{"compound": "Si", "system": "Oᵢ–Hᵢ pair, μ_tot(q = +1) = 0 μB, μ_tot(q = 0) = 1 μB", "method": "DD-r2SCAN", "remark": "one charge is never the lowest (negative U)", "(+1/0) defect level above the top of the valence band [eV]": 0.89, "(+1/0) defect level below the bottom of the conduction band [eV]": 0.26}
{"compound": "otherwise H-covered Si0.75Ge0.25(001)-2×1", "system": "reaction Si2H6(g) → SiH3* + SiH3* (dissociative adsorption) at the two atoms of one dimer (bare Si and bare Si), 2.41 nm² cell", "method": "HSE06-D3(BJ)//r2SCAN+rVV10 with a ωB97M-V cluster correction", "remark": "r2SCAN+rVV10 missed its lab check on barriers; one random arrangement of the alloy", "activation energy from the adsorbed state [eV]": 0.42, "TS energy vs. separated reactants [eV]": -0.14, "activation energy of the reverse reaction [eV]": 2.64, "overall energy barrier (largest rise from any state to a later one) [eV]": 0.42}
{"compound": "CH₃CH(CH₃)NCHC on the Si-terminated (111) surface of NiSi₂", "method": "RPBE//rev-vdW-DF2", "remark": "the same calculation in rev-vdW-DF2 missed its lab check", "reaction energy to form it from the gases CH₄, NH₃ and H₂ [eV]": 6.36}
{"compound": "zincblende Si₀.₅Ge₀.₅", "space_group": "No. 216", "system": "Oᵢ–Fᵢ pair, an ordered alloy, charge -1, Cs symmetry, local vibrational mode: the 2nd highest of 7 found about its light atoms", "method": "DFT (r2SCAN)", "remark": "the defect has a further local mode, which wasn't calculated", "harmonic vibrational wavenumber [cm^-1]": 564, "harmonic wavenumber for a supercell of 64 lattice sites with single-k-point sampling [cm^-1]": 554, "harmonic wavenumber after ¹⁶O → ¹⁸O isotopic substitution of the defect's oxygen [cm^-1]": 543}